Computed values

- silicon at the Mo(110)//bcc Ta(110) coincidence interphase boundary, substituting on the most open Mo site, one solute atom per 0.63 nm², matched at 9:8 surface cells, rotated by 19.5°, Ta strained by 1.1% and 1.1%: r2SCAN meta-GGA (remark: not checked against measurements; an idealized interface, with no sites tried inside the Ta; an atom of the conductor has entered the other material) segregation energy relative to a substitutional site in bulk Mo (negative = favorable segregation) -0.97 eV
- α-cristobalite SiO2(101) with 4.9 NH2 per nm², C atom (in C9H24HfN3; bonded to 2 H, N and C; one of 3 alike) of the adsorbed product of the step N-H* + Hf(NEtMe)4 → N-Hf(NEtMe)3* + HNEtMe, coverage 0.61 per nm²: r2SCAN on r2SCAN+rVV10 geometries (remark: one of several forms of this termination; the surface is metastable, as it has a lower form; the product may have lower forms) Bader atomic charge q(C) in the electronic ground state 0.36 e, final-state partial charge on C from Bader analysis, including the charge of the core hole -0.74 e, screening electrons gained by the adsorbate with the core hole (Bader count, which overstates charge transfer) 0.09, initial-state C 1s CLS range over like atoms (max − min) 0.19 eV